Simulation summary

Within r2SCAN, PtUAs (space group C2/m, monoclinic) is found to have a maximum local magnetic moment of 2.58 μ_B, a μ_0M_s of 0.53 T and a magnitude of the spin polarization at the Fermi level of 55 %.
Within r2SCAN, ZnCdB4S8 (space group P-4, tetragonal) is found to have a ρ_calc of 3.44 g/cm3 and a cohesive energy (E_coh) of 4.19 eV per atom.
SnPbCs (space group I-4, tetragonal) was studied in r2SCAN, where its magnetic moment per atom equals 0.00 μ_B/atom.
Within r2SCAN, NbSi (space group Pnma) is found to have a ρ_calc of 6.54 g/cm3, an energy above the convex hull of competing phases of 60 meV per atom, a cohesive energy (E_coh) of 6.14 eV per atom and a density of states at the Fermi level of 0.54 per eV per atom.
Within r2SCAN+D3, LaSb3F12 (space group P1, triclinic) is found to have an atomic volume of 15.9 A^3/atom.
Within HSE06, Au2SrGeSe4 (space group I222, orthorhombic) is found to have a calculated minimum vertical gap between the valence and conduction bands of 1.14 eV.
CoCrCsP2 (space group I-4m2, tetragonal) was studied in r2SCAN, where its atomic volume equals 21.7 A^3/atom.
Mn5As2Te2 (space group P-3m1, trigonal) was studied in r2SCAN+rVV10, where its calculated bandgap equals 0.38 eV.